* CH$_{2}$CHCH$_{2}$-precovered (5.4 nm⁻²), Si-terminated CoSi$_{2}$(111) with adsorbed Si$_{2}$Cl$_{6}$, 1.12 nm² cell: rev-vdW-DF2 (remark: this method missed its lab check on clean surfaces; the surface itself rearranges) adsorption energy (negative if bound) -0.59 eV, change in adsorption energy from the clean surface (positive if weaker) -0.10 eV